Calculated properties

H_i in a-Ga₂O₃, sample-averaged by DD-PBE0 + transition-state theory with r²SCAN prefactors (remark: a learned potential made the glass; the activation energy is too high, to judge by measurements) -> activation energy of the defect's diffusivity (charge +1, 100 to 400 °C) 1.35 eV
ZrO₂ (polar orthorhombic Pca2₁) doped with Er on 6.25% of the cation sublattice and charge-balanced by vacancies on 1.56% of O sites, film orientation (001), biaxial strain -2%, alloy model: one Zr₃₀Er₂O₆₃ SQS, domain state: single, tensor axes: 1 = long axis, 3 = P direction from the fluorite reference by r²SCAN (remark: not checked against measurements; functionals disagree widely) -> piezoelectric constant e33 -0.65 C/m²
α-AlF₃ [R-3c], Na_Al by HSE (remark: this charge state isn't settled) -> distance from the Na atom to its nearest neighbour, F (charge -1) 1.99 Å, displacement of the Na atom from the lattice site (charge -1) 0.33 Å, distance from the Na atom to its nearest neighbour, F (charge -2) 2.07 Å, displacement of the Na atom from the lattice site (charge -2) 0.00 Å
atomic Cl adsorbed on Si-terminated NiSi2(111) precovered with 3.3 (EtCp) per nm², surface cell area 1.54 nm² by RPBE//rev-vdW-DF2 (remark: the same calculation in rev-vdW-DF2 missed its lab check on clean surfaces; the layer rearranges into a lower form than its reference; the search may have missed a lower arrangement of the layer; the clean surface's cell may differ in width) -> change in adsorption energy from the clean surface (positive if weaker) 0.67 eV
the reaction SiCl* → Cl* + Si* on Ni/Si-terminated NiSi(111) by optB88-vdW//rev-vdW-DF2 (remark: not checked against measurements) -> reaction energy (each species adsorbed separately) -0.37 eV
reaction Al(CH3)3* → Al(CH3)2* + CH3* on Al/Ni-terminated NiAl(110) precovered with 7.5 Cl per nm², surface cell area 0.94 nm² by r²SCAN+rVV10//rev-vdW-DF2 (remark: the same calculation in rev-vdW-DF2 missed its lab check on clean surfaces' barriers) -> activation barrier from the adsorbed reactant 0.48 eV, energy of the transition state relative to the gas-phase reactant -0.15 eV
IrAl [Pm-3m], Hf on Al's site at the antiphase boundary on (110), with a shift of 1/2[1-11], after sliding sideways from the ideal structure by r²SCAN (remark: not checked against measurements) -> segregation energy (on the site nearest the fault plane, negative if bound) -0.663 eV
Cl at the Σ3(110) twist GB in bcc Mo, solute concentration per unit boundary area: 1.19 nm⁻² by GGA-PBEsol (remark: the same calculation in r2SCAN missed its lab check) -> segregation energy from its most stable site in bulk Mo (negative if bound) (most stable site) -0.51 eV